monoclinic MnVB8 (space group C2/m) by r2SCAN => computed bandgap energy 0.00 eV
As2Te2S (space group C2) by HSE06 => computed bandgap energy 0.24 eV